formula; symmetry; functional; remark; mixing energy relative to TiCo3 and TaCo3 in the Pm-3m structure [meV/atom]
TaTi2Co9; P-3m1, #164; EAM (force field); doubtful: the cell and its end members may not have kept one structure; 0.494